Calculated properties

crystal; space group; expt.; theory; spin-only magnetisation [T]
MnPd9Al2; No. 123; -; r²SCAN + spin-orbit coupling; 0.29
Eu2BrClF2; No. 99; -; r²SCAN + spin-orbit coupling; 1.32
GdCoTeO6; No. 163; -; r²SCAN + spin-orbit coupling; 0.75
Y12Fe6Sb; No. 204; -; r²SCAN + spin-orbit coupling; 0.22
Fe3Ga; No. 223; -; r²SCAN + spin-orbit coupling; 1.79
Fe2CoGa; No. 216; Fe2CoGa (L2_1, Fm-3m): saturation moment per atom 1.27 μB; r²SCAN + spin-orbit coupling; 1.58
Mn5Ge3; No. 193; saturation magnetisation 1.24 T; r²SCAN + spin-orbit coupling; 1.60
NaGdCr2O8; No. 119; -; r²SCAN + spin-orbit coupling; 0.50
Ti5Co3; No. 123; -; r²SCAN + spin-orbit coupling; 0.20
TaFe4Pd; No. 216; -; r²SCAN + spin-orbit coupling; 1.36
MnAgAuZn; No. 216; -; r²SCAN + spin-orbit coupling; 0.80
BaEuAg2Te2F2; No. 99; -; r²SCAN + spin-orbit coupling; 0.43
Ti3CoZn2; No. 123; -; r²SCAN + spin-orbit coupling; 0.19
MoFe3; No. 123; -; r²SCAN + spin-orbit coupling; 1.60
CrNiRuAl; No. 216; -; r²SCAN + spin-orbit coupling; 0.69
Sc2MnAl; No. 123; -; r²SCAN + spin-orbit coupling; 0.45
TaMn2Ni9; P4/mmm; -; r²SCAN + spin-orbit coupling; 0.95
TiFeCoNi; Pmmm; -; r²SCAN + spin-orbit coupling; 0.69
NbMnB4; No. 191; -; r²SCAN + spin-orbit coupling; 0.63
EuMg2OsH8; No. 164; -; r²SCAN + spin-orbit coupling; 0.67
MnRh4Al3; No. 47; -; r²SCAN + spin-orbit coupling; 0.50
Sc3Co3Zn8; No. 71; -; r²SCAN + spin-orbit coupling; 0.24
TaMnRuIr; No. 216; -; r²SCAN + spin-orbit coupling; 0.95
VCrMnAl; F-43m; -; r²SCAN + spin-orbit coupling; 0.67